With r2SCAN, we obtain for Al4CuIr2Ag (P4mm, #99) a volume per atom of 14.0 A^3/atom.
Calculations on PtRu2Nb (C2/m, #12) with r2SCAN yield a volume per atom of 14.8 A^3/atom.
With MACE-MPA-0 (machine-learned potential), we obtain for MoTi2Sb (P4/mmm, #123) a bulk modulus K of 127 GPa.
With r²SCAN+rVV10, we obtain for Li8Po3Te (Pm-3m, #221) a hole eff. mass (directional harmonic avg.) of 0.408 m_0 and an enthalpy of mixing ΔH_mix from the Fm-3m end members Li2Po and Li2Te of 0.656 meV/atom.